Computed values

We ran r2SCAN+rVV10 on La3SnO (P-1) and found that its elastic modulus c44 is 23.8 GPa, its elastic modulus c55 is 22.1 GPa, its elastic modulus c66 is 26.7 GPa, its elastic modulus c14 is -3.6 GPa, its elastic modulus c15 is 4.1 GPa and its elastic modulus c16 is -6.6 GPa.
When Ca2MnAu4Ga3 (P-4m2) is calculated with DFT-r2SCAN, the ΔE_f is -0.56 eV/atom.
When Ag1 Lu1 Sn1 (No. 189) is calculated with DFT-r2SCAN, the mean interband ε″ (800–2500 nm) is 20.
When Fe2Pt8Ga (C2/m) is calculated with DFT-r2SCAN, the Fe 3d partial density of states at the Fermi level per eV per Fe atom is 0.72, the Pt 5d partial density of states at the Fermi level per eV per Pt atom is 0.58, the Ga 4s partial density of states at the Fermi level per eV per Ga atom is 0.051 and the Ga 4p partial density of states at the Fermi level per eV per Ga atom is 0.22.
When Au2 Ca7 Rh2 (No. 44) is calculated with DFT-r2SCAN, the bare conduction-electron plasma energy E_p is 2.18 eV, the smallest principal value of unscreened ħω_p is 2.06 eV, the lowest volume plasmon energy E_p is 8.94 eV, the plasmonic quality factor −ε_1/ε_2 at 633 nm is 0.39, the solar absorptance of an opaque sample is 41 % and the luminous transmittance of a 10 nm thick film is 35 %.
We ran DFT-HSE06 on Ca3 Fe2 Ga2 O10 (No. 7) and found that its calculated bandgap energy is 1.51 eV.
When B1 N1 Ti2 (No. 63) is calculated with DFT-r2SCAN, the modulus of rigidity (G) is 164 GPa, the modulus of elasticity is 400 GPa, the Poisson coefficient is 0.22, the theoretical density is 4.96 g cm⁻³, the bulk modulus of elasticity is 240 GPa and the universal anisotropy index A^U is 0.15.
We ran DFT-r2SCAN on Ni3Ti-type TiPt3 and found that its C_abs/V of a small sphere in water (400–700 nm) is 6.0 μm²/μm³ and its C_abs/V of a small sphere in water (700–1350 nm) is 2.4 μm²/μm³.
When Cr2 F6 Sr1 (No. 12) is calculated with DFT-HSE06, the calculated bandgap energy is 3.91 eV.
We ran r2SCAN+rVV10 on C22H24N2O18 (P-1) and found that its mean atoms-in-molecules (AIM) basin volume for C is 7.5 Å³, its mean atoms-in-molecules (AIM) basin volume for H is 3.1 Å³, its mean atoms-in-molecules (AIM) basin volume for O is 16.8 Å³ and its mean atoms-in-molecules (AIM) basin volume for N is 13.3 Å³.
We ran r2SCAN with spin–orbit coupling on C10H2F4O2S (No. 2) and found that its spin-splitting energy ΔE (VB) is 0.00 meV, its valence-band spin-splitting coefficient α is 0.00 eV Å, its CB spin splitting is 0.00 meV and its spin-splitting coefficient α for conduction electrons is 0.00 eV Å.
We ran DFT-r2SCAN on La1 Pd2 Zn4 (No. 136) and found that its ε′(633 nm) is -5.0 and its imaginary permittivity ε″ at 633 nm is 20.
When Ga7 Mn5 Zr1 (No. 44) is calculated with DFT-r2SCAN, the ΔE_f is -0.24 eV/atom.
We ran DFT-r2SCAN on the Mössbauer hyperfine parameters of 119Sn in Mg1 Ni1 Ru1 Sn1 (No. 216) and found that its δ(Sn) relative to CaSnO3 or SnO2 is 1.23 mm/s and its Sn Mössbauer ΔE_Q is 0.00 mm/s.
We ran DFT-r2SCAN on CaLaGa3O7 (P21) and found that its avg. Bader charge (Ca) is 1.65 e, its avg. Bader charge (La) is 2.24 e, its avg. Bader charge (Ga) is 1.89 e and its avg. Bader charge (O) is -1.36 e.
We ran DFT-r2SCAN on Ce1 N2 Te1 Th1 (No. 107) and found that its Ce 5d orbital occupancy per atom is 1.9, its DOS-weighted average of E − E_VBM over occupied Ce 5d states is -2.95 eV, its Ce 4f orbital occupancy per atom is 1.0, its DOS-weighted average of E − E_VBM over occupied Ce 4f states is -1.40 eV, its Th 6d orbital occupancy per atom is 2.0 and its DOS-weighted average of E − E_VBM over occupied Th 6d states is -3.15 eV.
When Fe1 Fr2 O4 Tl1 (No. 82) is calculated with DFT-HSE06, the largest magnitude of the magnetisation integrated over one Fe-centred atomic sphere is 3.78 μ_B and the largest magnitude of the magnetisation integrated over one O-centred atomic sphere is 0.13 μ_B.
When Cu1 Fe1 Rh2 (No. 225) is calculated with DFT-r2SCAN, the N(E_F) is 0.74 per eV per atom.
We ran DFT-r2SCAN on Ga5 Sc2 Zn1 (No. 55) and found that its Sc 3d orbital occupancy per atom is 2.2, its normalized first moment of the occupied Sc 3d projected density of states about E_F is -2.18 eV, its Zn 3d orbital occupancy per atom is 9.9, its normalized first moment of the occupied Zn 3d projected density of states about E_F is -7.76 eV, its Ga 4s orbital occupancy per atom is 1.1 and its normalized first moment of the occupied Ga 4s projected density of states about E_F is -6.54 eV.
We ran r2SCAN+rVV10 on Er1 Se2 Tl1 (No. 166) and found that its ratio of bulk modulus to shear modulus is 1.70, its longitudinal wave speed c_L is 3.29 km s⁻¹, its transverse acoustic velocity is 1.89 km s⁻¹, its average speed of sound is 2.10 km s⁻¹, its θ_Debye is 206 K and its κ_ph,min is 0.43 W/mK.
When Hf2ZrRu3 (P4/mmm) is calculated with DFT-r2SCAN, the elastic modulus c11 is 392 GPa, the elastic modulus c12 is 109 GPa, the elastic modulus c13 is 109 GPa, the elastic modulus c33 is 393 GPa, the elastic modulus c44 is 81.0 GPa and the elastic modulus c66 is 81.8 GPa.
When MnRh2Zn (Fm-3m) is calculated with DFT-r2SCAN, the mean atoms-in-molecules (AIM) basin volume for Mn is 10.1 Å³, the mean atoms-in-molecules (AIM) basin volume for Rh is 16.7 Å³ and the mean atoms-in-molecules (AIM) basin volume for Zn is 10.7 Å³.
We ran DFT-r2SCAN on YScCSe (P63mc) and found that its V/N is 18.3 A^3/atom.
We ran DFT-r2SCAN on Ba4 Pt3 (No. 220) and found that its imaginary dielectric function ε_2 (interband only) at 0.5 eV is 25, its imaginary dielectric function ε_2 (interband only) at 0.75 eV is 16, its imaginary dielectric function ε_2 (interband only) at 1 eV is 14, its imaginary dielectric function ε_2 (interband only) at 1.25 eV is 20, its imaginary dielectric function ε_2 (interband only) at 1.5 eV is 9.8 and its imaginary dielectric function ε_2 (interband only) at 2 eV is 4.2.